compound, symmetry, system, functional, remark, result
tetragonal ordered Hg₀.₇₅Cd₀.₂₅S, #121, S-on-Cd antisite defect (SCd), DD-RSH-CAM, further charges may be stable, transition level above valence band (+1/0) 0.81 eV; transition level below conduction band (+1/0) 0.18 eV
B2 AlRu, #221, Mg in dilute solid solution, DFT-r2SCAN, it replaces Ru; with a chemical potential of -0.44 eV for the replaced atom, heat of solution from its element 0.48 eV
V0.35Ti0.65O2, Pnma, random alloy, r2SCAN+U, -, mean nearest neighbour distances (V–O) 1.94 Å; mean nearest neighbour distances (Ti–O) 1.97 Å
(101)-oriented tetragonal Pd₃As surface, #82, terminated by Pd over Pd and PdAs, DFT-r2SCAN, -, work function 4.72 eV
(100)-oriented monoclinic Ta₂MnCa₂O₈ surface, #15, terminated by a half-occupied layer of Mn over O, r2SCAN+U, -, outer atoms move out from slab middle (Mn) -0.60 Å
o-MgB₁₂C₂, -, "B vacancy (VB), Wyckoff position 8h (0, 0.09, 0.68)", r2SCAN with HSE06 band edges, further charges may be stable, emission width at 300 K (hole capture at charge -1) 0.35 eV
CuAu-I-type PtMn, -, Ga in dilute solid solution, DFT-r2SCAN, it replaces Mn, heat of solution at saturation 0.34 eV; change of volume 0.6 Å³ per solute atom
monoclinic BiTeI, #11, "F substitutional on Te (FTe), in equilibrium with the host's decomposition products", r2SCAN+rVV10 with HSE06 band edges, further charges may be stable, formation energy with Fermi level in mid gap 0.96 eV
monoclinic In₃AsP₂, #9, "P vacancy (VP), 4a position with (x, y, z) = (0.38, 0.42, 0.13)", DFT-HSE06, -, transition level above valence band (+3/+1) 0.12 eV; transition level below conduction band (+3/+1) 0.95 eV; transition level above valence band (+1/-1) 0.88 eV; transition level below conduction band (+1/-1) 0.19 eV
chalcopyrite CuGaS2, I-42d, "interstitial S, in the growth that favours it most", r2SCAN with HSE06 band edges, -, formation energy with Fermi level in mid gap 2.36 eV
monoclinic Sr₂SiO₄, -, "Li substitutional on Sr (LiSr), reduced coordinates (0.31, 0.16, 0.08), position 4e", DFT-HSE06, further charges may be stable, emission width at 300 K (electron capture at charge 0) 0.80 eV
monoclinic Sr₅Ge₂N₆, #15, "interstitial N (Nᵢ), in equilibrium with the host's decomposition products", r2SCAN with HSE06 band edges, further charges may be stable, formation energy with Fermi level at valence band top (charge -3) 9.25 eV